First-principles data

Sc2SeTe2 (R-3m) was studied in HSE06, where its calculated direct band gap equals 1.790 eV.
Within PET-MAD-S 1.6 (machine-learned potential), ordered Hf0.5Zr0.5Sb0.5P0.5 (P-6m2) (in the unit cell of HfZrAsP) is found to have an elastic stiffness coefficient c44 of 165.3 GPa, a Voigt-Reuss-Hill Poisson ratio ν_VRH of 0.272, a polycrystalline longitudinal sound velocity of 5.521 km s⁻¹, a transverse acoustic velocity v_T in polycrystalline form of 3.091 km s⁻¹ and a Debye temperature (elastic) of 383.6 K.
intermetallic MnCo2Pb (Fm-3m) (in the unit cell of MnCo2Sn) was studied in OFR2, where its calculated energy gap equals 0.00 eV.
Within HSE06, lanthanum lutetium selenide (La6LuSe8) (Fm-3m) is found to have an incompressibility of 64 GPa.
CuIrCl6 (C2/m) was studied in rev-vdW-DF2, where its volume equals 22.0 Å³/atom.
ordered Zr0.5Ti0.5SeHBr (R3m) ((0001) plane strained biaxially by -0.75%) was studied in PET-OMat-S+D3(BJ) (machine-learned potential), where its volume equals 17.3 Å³/atom.
Within PBEsol, radium palladium chloride (RaPdCl6) (R-3m) is found to have a calculated direct band gap of 0.666 eV.
Mn3Ni2IrSi6 (C2/m) was studied in PBEsol, where its incompressibility equals 237 GPa.